First-principles data

When CaLi<sub>5</sub> (P6/mmm) is calculated with GGA-PBE, the E<sub>f</sub> is 0.02 eV per atom.